Q: What does r2SCAN+rVV10 give for amorphous SnO2-In2O3-MgO (20.5 mol% MgO and 13.6 mol% In2O3, balance SnO2) (remark: a learned potential made the glass)?
A: The mass per unit volume is 6.27 g cm⁻³.

Q: What does HSE give for tungsten replacing hafnium in amorphous Hf0.3333O0.6667 (site-averaged) (remark: this method missed its lab check; a learned potential made the glass; only 3 of 6 sites gave a value)?
A: The vertical transition level (0 → -1) relative to the valence band maximum is 5.43 eV and the unrelaxed charge transition level, energy below E_CBM, 0 → -1 in the 0 geometry is 0.17 eV.